First-principles data

Crystal & Space group & Case & Theory & Remark & Result \\
\hline
diamond-cubic Ge & Fd-3m & interstitial C, charge +1, 1 unpaired electron, no free-carrier scattering, 1e20 defects/cm³, 300 K, relaxation-time approximation & PBEsol (partly with r2SCAN force constants) + T-matrix and Boltzmann transport & the same calculation in r2SCAN missed its lab check on dopants that give free carriers; leaves out scattering by the defect's spin or reorientation; rough, as its electronic state depends on the k-points; the host's gap nearly or wholly closes in this functional; the force constants are rough; sensitive to a small gap between the defect's levels & phonon frequency at 50% thermal conductivity accumulation 0.90 THz; phonon MFP Λ at κ_cum/κL = 50% 730 nm \\
TMS-functionalized α-cristobalite SiO2(101) with 2.4 O-TMS and 2.4 OH per nm² & - & C atom (in C2HF3O2; bonded to 2 O and C, and to C of the surface) of reacted CF3COOH (turned into C3H4F3O2 (with CH3 from the slab, on Si)), surface coverage 0.61 nm⁻² & r2SCAN ΔSCF on r2SCAN+rVV10 geometries & its lab check passed, but had no case like this; one of several forms of this termination; other products may be lower & C 1s binding energy (referenced to the vacuum level of the adsorbate-free surface, calibrated to one measured line) 293.62 eV \\
reduced-density amorphous InGaZnO4 (ρ = 5.53 g cm⁻³) & - & O atom (of a hydroxyl; neighbours Ga at 2.12 Å (which has 5 O), In at 2.23 Å (6 O), In at 2.27 Å (5 O); H at 0.964 Å; 0.96 Å from the defect) at interstitial H (charge +1; as a hydroxyl; nearest metals In at 2.6 Å, Ga at 2.6 Å, In at 3.0 Å, Ga at 3.0 Å and Zn at 3.5 Å), 1 eV smearing, energy calibration from the experimental ZnO peak position & LAK with a full core hole on r2SCAN geometries & not checked against measurements; a learned potential made the glass; includes a lasting rearrangement of the glass & O K-edge absorption cross section at the 1st of 3 peaks 1.34 Mb; O K-edge absorption cross section at the 2nd of 3 peaks 0.62 Mb; O K-edge absorption cross section at the 3rd of 3 peaks 0.51 Mb \\
zinc blende Ga0.75Sc0.25N with Y on 16.7% of the cation sites & - & stress-free, one quasi-random Ga28Sc12Y8N48 cell & LDA & not checked against measurements & lattice parameter a 4.661 angstrom \\
N at the Ru/TiN coincidence phase boundary, (0001) plane of Ru against the Ti-terminated (111) plane of TiN & - & one solute atom per 1.01 nm², with TiN strained 0.3% and 0.3% to fit a 16:13 surface-cell match at 13.9° rotation & r²SCAN & not checked against measurements; an idealized interface, with no sites tried inside the TiN & minimum segregation energy over all sites, relative to an interstitial site in bulk Ru (negative if bound) -3.03 eV \\
reaction Ru(tmm)(CO)2* → Ru(tmm)(CO)* + CO* on Ru(0001) & - & tmm: trimethylenemethane & RPBE//rev-vdW-DF2 & the barrier may be too low, as DFT didn't follow the whole path & activation energy from the adsorbed reactant 0.42 eV \\
Al/P co-doped tetragonal HfO2 (P42/nmc) with 6.25% Al and 6.25% P on the cation sites & - & fully relaxed, single Hf28Al2P2O64 SQS & HSE & not checked against measurements; the tetragonal cell is distorted, and is tetragonal only on average & calculated VBM–CBM gap (counting any defect levels) 6.13 eV \\
gas-phase reaction MoOBr2 → MoOBr + Br & - & - & PBE0-D3(BJ) & not checked against measurements & 298 K enthalpy of reaction 368.3 kJ/mol; reaction entropy at 298 K and 1 bar 131 J/(mol K) \\
the gas-phase dissociative electron attachment e⁻ + TaCl3(NH2) → TaCl2(NH2) + Cl⁻ & - & - & PBE0-D3(BJ)//ωB97X-D3(BJ) & not checked against measurements; a ground state's spin is unsure & thermochemical threshold at 0 K 0.99 eV \\
a free-standing (100) film of 7 cation layers cut from antipolar orthorhombic (Pbca) ZrO2 & - & indexed on a 10.1 × 5.3 × 5.1 Å cell, bare & r2SCAN+rVV10 & not checked against measurements & average bond distance in metal layer 7 counting from the face with the higher vacuum energy 2.088 angstrom \\
bare Ru(0001) vs. a-SiO2 (4.1 OH/nm²) & - & initial uptake of tricarbonyl(trimethylenemethane)ruthenium after the inhibitor iodoethane (100 Pa; a full layer wherever it stays), precursor pressure at the surface 10 Pa & transition-state theory on rev-vdW-DF2//r2SCAN+rVV10 (no better than guessing on published processes) & this method missed its lab check on sticking probabilities; first steps on ideal surfaces, not a film's selectivity; one patch of a glass that a learned potential made; the limits are for a further step that takes 1 s or no time; the reference surface relaxed to a lower form; the slab has a lower form; this approach missed its lab check on selectivity; uptake on Ru(0001) is rough & lower limit of log_10[R_uptake(Ru(0001))/R_uptake(SiO2)] at 250 °C -4.1; lower limit of log_10[R_uptake(Ru(0001))/R_uptake(SiO2)] at 350 °C -3.4; upper limit of the log10 uptake-rate ratio Ru(0001)/SiO2 at 250 °C -1.7; upper limit of the log10 uptake-rate ratio Ru(0001)/SiO2 at 350 °C 0.7 \\
the aqueous equilibrium [SiO(OH)3]⁻ + C2H4O3 ⇌ [Si(C2H2O3)(OH)3]⁻ + H2O & - & ligand, in any protonation state: glycolate & r2SCAN-D4/SMD//B3LYP-D4 with 12 explicit outer waters & not checked against measurements, and ωB97M-V/SMD's mean absolute error on binding constants is 1.8 log units & common logarithm of the reaction equilibrium constant at 25 °C 2.8 \\
gas-phase reaction [Ga(OtBu)3]2 → 2 Ga(OtBu)3 & - & - & ωB97M(2)//PBE0-D3(BJ) & not checked against measurements & ΔH_diss(298 K) 196.2 kJ/mol \\
AlMe2(OiPr) adsorbed on Si0.5Ge0.5(100), with OH on each dimer's Si and H on its Ge, on alternate sides of the row & - & intact molecule, surface coverage 0.82 nm^-2 & r2SCAN+rVV10 & one random arrangement of the alloy; at best metastable, as a reacted form is lower in r2SCAN+rVV10 & adsorbate net charge from Bader analysis 0.02 e; VL shift upon adsorption -0.31 eV \\
gallium zinc oxide (amorphous, 1 Ga per 2 Zn) & - & Zn atom (bonded to 4 O; 2.33 Å from the defect) at interstitial H (charge +1; as a hydroxyl; nearest metals Zn at 2.3 Å, Ga at 2.4 Å, Ga at 2.8 Å, Zn at 3.0 Å and Zn at 3.1 Å) & r²SCAN & such values missed their lab check; a learned potential made the glass; includes a lasting rearrangement of the glass & ⁶⁷Zn quadrupole coupling C_Q (eQV_zz/h) 22.5 MHz; quadrupolar asymmetry parameter ηQ 0.53 \\
fluorinated α-Al2O3(0001) (15.3 bridging F/nm²) with adsorbed H2S & - & intact molecule, surface coverage 0.73 nm^-2 & r2SCAN+rVV10 & - & adsorbate net charge from Bader analysis 0.01 e; VL shift upon adsorption -0.01 eV \\